When a nanosheet of W<sub>2</sub>NbS<sub>5</sub>Se [Cm] (2 layers) is calculated with PBE+D3(BJ) (remark: doubtful), the work function is 5.77 eV.
When the L12 Ru<sub>3</sub>Nb (111) surface [Pm-3m] (9.0 Å film) is calculated with PBEsol, the work function is 4.77 eV.